First-principles data

formula, symmetry, case, method, result
CaMg4SnBi2, R-3m, pair: Bi Sn, "PET-MAD scaled to r2SCAN, in a cluster expansion on structures that the potential relaxed and DFT didn't", order–disorder temperature T_OD from a cluster expansion fitted to ML-potential energies and scaled to DFT 2540 K; chemical ordering energy from a cluster expansion fitted to a machine-learning potential and rescaled to DFT 54 meV per atom
RbAg3Au2, P6/mmm, pair: Ag Au, "PET-MAD scaled to r2SCAN, in a cluster expansion on structures that the potential relaxed and DFT didn't", order–disorder temperature T_OD from a cluster expansion fitted to ML-potential energies and scaled to DFT 170 K; onset temperature of the fully disordered phase (DFT-scaled ML-potential cluster expansion) 560 K; antisite defect fraction x_AS(1000 K) from a DFT-scaled MLFF cluster expansion 57 %; chemical ordering energy from a cluster expansion fitted to a machine-learning potential and rescaled to DFT 11 meV per atom